Simulation summary

tetragonal ordered GaSb0.5P0.5 [#122], neutral missing gallium atom (V_Ga)
functional: r2SCAN with the RPA's correction
gallium vacancy energy E_vac with the random-phase approximation (RPA) correction: 3.46 eV